Calculated properties

F-43m CdTe(110) on P4/nmm BiOCl(001)
functional: r²SCAN+rVV10
interface separation energy: 0.192 J/m2
minimum interfacial distance: 3.60 Å
interfacial dipole: -0.0431 eV

bct In(001) on AlB2-type YbSi2(11-20), lattice match 3
functional: r²SCAN+rVV10
interface separation energy: 1.02 J/m2
minimum interfacial distance: 2.73 Å

tetragonal Sn(100) on cubic TaIr3(100)
functional: r²SCAN+rVV10
interface separation energy: 3.82 J/m2
minimum interfacial distance: 2.66 Å
ΔΦ (film relative to the substrate): -0.943 eV

Pna21 BiInO3(110) on Fd-3m Si(100)
functional: r²SCAN+rVV10 with HSE06 band edges
ΔE_v (film relative to the substrate): -1.61 eV
ΔE_c (film relative to the substrate): 1.11 eV